Computed values

When La2Co3 (Cmce) is measured, the Néel temperature is 315 K. We ran r2SCAN linear response, Monte Carlo on La₂Co₃ [Cmce] (transition: Néel) and found that its Néel temperature from linear-response theory is 949 K.